Simulation summary

PET-OMat-S (machine-learned potential) predicts that a (001)-oriented surface of beta-bismuth ferrite (8.1 Å film) (remark: not the ground state) has a surface energy σ of 0.68 J m⁻².
HSE06 predicts that a (101)-oriented surface of Al4Mo2Sc (space group I4/mmm) (8.2 Å film) (remark: doubtful: it includes the strain energy of another functional's geometry) has a surface energy σ of 1.90 J m⁻².
PBEsol gives a (100)-oriented surface of CsCuS (space group Cmcm) (10.5 Å film) a surface energy σ of 0.26 J m⁻².
HSE06 gives the (110) surface of Hf2MoRu (space group P4/mmm) (9.1 Å film) (remark: doubtful: it includes the strain energy of another functional's geometry) a surface energy σ of 2.51 J m⁻².
PET-MAD-S 1.6 (machine-learned potential) gives a (110)-oriented surface of chalcopyrite copper gallium diselenide (space group I-42d) (4.0 Å film) a surface energy σ of 0.37 J m⁻².
r2SCAN gives a (100)-oriented surface of IrPd3Pt4 (space group I4/mmm) (3.9 Å film) (remark: doubtful: the cells may differ in a second way, such as a distortion that only some of them made, so their differences needn't come from the stated change) a surface energy σ of 2.04 J m⁻².
PET-OMat-S (machine-learned potential) predicts that a (110)-oriented surface of InTa3 (space group P4/mmm) (9.6 Å film) has a surface energy σ of 1.78 J m⁻².
MACE-MPA-0 (machine-learned potential) gives a (11-20)-oriented surface of C4SiTaTi2 (space group P3m1) (4.9 Å film) a surface energy σ of 1.91 J m⁻².
r²SCAN+SOC predicts that the (001) surface of La2Au4Ag3 (space group Fmmm) (14.5 Å film) (remark: doubtful: it includes the strain energy of another functional's geometry) has a surface energy σ of 0.89 J m⁻².
MACE-MPA-0 (machine-learned potential) gives a (110)-oriented surface of Ag4CuIn (space group P4/mmm) (4.2 Å film) a surface energy σ of 0.71 J m⁻².
HISS gives a (100)-oriented surface of Co2N2Sr (space group I4/mcm) (9.0 Å film) (remark: doubtful: it includes the strain energy of another functional's geometry) a surface energy σ of 1.69 J m⁻².
PET-OMAD-S (machine-learned potential) predicts that the (001) surface of BaCu2Se2 (space group Pnma) (10.6 Å film) has a surface energy σ of 0.62 J m⁻².
vdW-DF-cx predicts that a (100)-oriented surface of Ag4Cl5Na (space group I4/mmm) (3.9 Å film) (remark: doubtful: it includes the strain energy of another functional's geometry) has a surface energy σ of 0.48 J m⁻².
r2SCAN predicts that a (110)-oriented surface of GaPt2SbTi2 (space group I-42d) (8.6 Å film) has a surface energy σ of 1.80 J m⁻².
r²SCAN+D3(BJ) gives the (100) surface of BeZnS2 (space group Pna21) (12.4 Å film) a surface energy σ of 0.73 J m⁻².
PBEsol predicts that the (110) surface of Mg2La3In4 (space group C2/m) (9.0 Å film) has a surface energy σ of 0.88 J m⁻².
LDA gives a (11-20)-oriented surface of HfP2Pd2 (space group P-3m1) (7.8 Å film) (remark: doubtful: it includes the strain energy of another functional's geometry) a surface energy σ of 1.51 J m⁻².
r2SCAN predicts that a (101)-oriented surface of NiPTa4 (space group P4/mcc) (3.8 Å film) has a surface energy σ of 2.48 J m⁻².
HSE06 gives a (10-10)-oriented surface of AlAu5 (space group P-62m) (12.9 Å film) (remark: doubtful: it includes the strain energy of another functional's geometry) a surface energy σ of 0.96 J m⁻².
PET-OMat-S (machine-learned potential) gives a (100)-oriented surface of AgBiIn (space group Immm) (6.2 Å film) a surface energy σ of 0.45 J m⁻².
HSE06 predicts that a (11-20)-oriented surface of AlC2Cr4Ge (space group P-6m2) (4.3 Å film) (remark: doubtful: it includes the strain energy of another functional's geometry) has a surface energy σ of 0.87 J m⁻².
r2SCAN predicts that a (001)-oriented surface of GaO (gallium monoxide) (space group P41212) (13.5 Å film) has a surface energy σ of 1.76 J m⁻².
HISS predicts that the (11-20) surface of SrNiF6 (space group R-3m) (10.7 Å film) (remark: doubtful: it includes the strain energy of another functional's geometry) has a surface energy σ of 0.21 J m⁻².
MS1 predicts that a (10-10)-oriented surface of InMg5 (space group R32) (9.5 Å film) (remark: doubtful: it includes the strain energy of another functional's geometry) has a surface energy σ of 0.74 J m⁻².